First-principles data

When a two-atom system of uncharged Re and Tl in free space (lowest-energy electronic solution found, vs. two non-interacting atoms) is calculated with scalar-relativistic LDA (remark: not checked against measurements), the interatomic potential energy U(r) at r = 1 Å is 340.8 eV and the interatomic potential energy U(r) at r = 1.1 Å is 216.0 eV.
We ran scalar-relativistic r2SCAN on a two-atom system of uncharged Os and Tl in free space (lowest-energy electronic solution found, vs. two non-interacting atoms) (remark: not checked against measurements; lacks spin-orbit coupling, which matters here) and found that its interatomic potential energy U(r) at r = 1.2 Å is 145.5 eV, its interatomic potential energy U(r) at r = 1.3 Å is 95.10 eV, its interatomic potential energy U(r) at r = 1.4 Å is 62.27 eV, its interatomic potential energy U(r) at r = 1.5 Å is 40.76 eV, its interatomic potential energy U(r) at r = 1.6 Å is 26.25 eV and its interatomic potential energy U(r) at r = 1.8 Å is 10.15 eV.
When a two-atom system of uncharged Lu and Re in free space (lowest-energy electronic solution found, vs. two non-interacting atoms) is calculated with scalar-relativistic PBE0 (remark: not checked against measurements; lacks spin-orbit coupling, which matters here), the interatomic potential energy U(r) at r = 1.8 Å is 2.777 eV, the interatomic potential energy U(r) at r = 2 Å is -0.392 eV and the interatomic potential energy U(r) at r = 2.2 Å is -1.573 eV.
We ran scalar-relativistic PBE0 on a two-atom system of uncharged Hf and Tl in free space (lowest-energy electronic solution found, vs. two non-interacting atoms) (remark: not checked against measurements; lacks spin-orbit coupling, which matters here) and found that its interatomic potential energy U(r) at r = 2 Å is 4.713 eV, its interatomic potential energy U(r) at r = 2.2 Å is 1.291 eV, its interatomic potential energy U(r) at r = 2.4 Å is -0.348 eV and its interatomic potential energy U(r) at r = 2.6 Å is -1.126 eV.
When an isolated pair of neutral Re and Ir atoms (lowest electronic state found, relative to the separate atoms) is calculated with scalar-relativistic r2SCAN (remark: not checked against measurements; lacks spin-orbit coupling, which matters here), the interatomic potential energy U(r) at r = 1.1 Å is 176.2 eV, the interatomic potential energy U(r) at r = 1.2 Å is 105.8 eV, the interatomic potential energy U(r) at r = 1.3 Å is 62.65 eV, the interatomic potential energy U(r) at r = 1.4 Å is 35.79 eV, the interatomic potential energy U(r) at r = 1.5 Å is 19.28 eV and the interatomic potential energy U(r) at r = 1.6 Å is 9.213 eV.